Simulation summary

Compound	Symmetry	System	Method	Remark	Calculated VBM–CBM gap [eV]
S₄WZr	Cmm2	-	GFN1-xTB (tight binding)	doubtful: it relaxed to a cell whose proportions differ from the given one's by over 8%	0.15
Ti2Fe2Ir2SnAl	P-4m2	-3% uniaxial strain along [110]	PBEsol+SOC	-	0.00
Bi₃Mn₂O₉Ru	C2/m	-	DFT-HSE06	-	0.00
CrC2	P6/mmm	-	PBEsol+SOC	not the ground state	0.00
Cu4Pb2SeSTe4	Cm	-	DFT-PBEsol	-	0.00
Hg₂MgTe₄Zn	I4̄2m	-	TPSSh	-	1.05
Cl₆CrMgRb	P312	in the unit cell of RbMgCrBr₆	HLE16	-	1.54
N₂NbTa	P3̄m1	(112̄0)-plane biaxial strain: +1.5%, cell clamped out of plane	MS-B86bl	-	0.00